DFT results

Y3RhPt2ZnIn2 (space group Amm2); r²SCAN; modulus of elasticity in shear: 34.0 GPa; E: 92.2 GPa; Poisson's ratio σ: 0.36; density ρ: 9.36 g/cm3; incompressibility K: 108 GPa; elastic anisotropy index Aᵁ: 0.75
Pm4SmN5 (space group I4); HSE (remark: 4f levels left out); computed smallest direct band-gap energy E_g,dir: 0.81 eV
copper indium titanium selenide Cu₃InTiSe₄ (space group P2₁/m, #11); r²SCAN; average QTAIM atomic volume of Cu: 13.7 Å³; average QTAIM atomic volume of In: 33.3 Å³; average QTAIM atomic volume of Ti: 10.6 Å³; average QTAIM atomic volume of Se: 30.5 Å³
CdRbPO₄ (space group P2₁/m, #11); r²SCAN; energy separation between the two highest valence bands: 0.00 eV
Cu-Ga-Sn compound Cu₆GaSn (space group Pmm2, #25); r²SCAN; real part of the dielectric function at 633 nm: -6.9; imaginary part of the dielectric constant at a wavelength of 633 nm: 4.3
manganese titanium sulfide MnTiS₃ (space group R-3, #148); HSE; computed band-gap energy: 1.5 eV
bismuth scandium oxide BiSc₂O₂ (space group I4/mmm, #139); r²SCAN; computed electronic band gap E_g with SOC included: 0.00 eV
Sr-Mg-In compound Sr₃Mg₇In₄ (space group C2/m, #12); r²SCAN; second-order elastic constant C11: 71.9 GPa; second-order elastic constant C12: 17.9 GPa; second-order elastic constant C13: 14.8 GPa; second-order elastic constant C22: 78.2 GPa; second-order elastic constant C23: 25.7 GPa; second-order elastic constant C33: 58.1 GPa